crystal	space group	case	theory	magnetic moment per atom [μB/atom]
La2MoN2O2	P-6m2	at 2.5 GPa	HSEsol	0.2